Computed values

AlLaSrSiO6 (F-43m)
functional: DFT-r2SCAN
magnetization M: 0.00 μ_B/atom

Hf3UC4 (P4/nmm)
functional: DFT-PBEsol
magnetization M: 0.00 μ_B/atom